[r²SCAN+D3(BJ)] 4H-SnS₂ (P6₃mc), ε_biax = +2% in the (0001) plane, all other strains zero: E_strained − E_unstrained = 9.086 meV per atom, ⟨σ∥⟩ (tension positive) = 3.117 GPa
[DFT-PBEsol] monoclinic InAl₃Si₂S₂ (C2): K0 = 64 GPa